Simulation summary

derived from AMSET without the carriers' screening of phonons (r2SCAN's bands fitted to HSE06's, with spin-orbit coupling), and from the phonons' Boltzmann equation (r2SCAN+rVV10) run on Ga2Te2Se [Cc], temperature: 600, bands: hse06, carriers: electrons, doping: 19 finished: maximum n-type thermoelectric figure of merit at 600 K (κL scaled from 300 K) = 0.471
DFT (r2SCAN) run on Hf2CdN [P63/mmc, #194] finished: heat of formation = -1.02 eV atom⁻¹